| Crystal | Case | Method | Remark | Shortest bond length Ta-N [Å] | Longest bond length Ta-N [Å] | Bond length Ta-C (to the adsorbate) [Å] |
|---|---|---|---|---|---|---|
| adsorbate-free cubic-phase TaN(100) with structural distortion | surface Ta atom (bonded to 5 N, and to C of the adsorbate; 0.6 Å below the adsorbate-free surface's top heavy atom; one of 2 alike) beside intact adsorbed benzene, coverage 0.65 per nm² | r2SCAN+rVV10 | the thin slab distorts; the surface is metastable, as it has a lower form | 2.18 | 2.32 | 2.29 |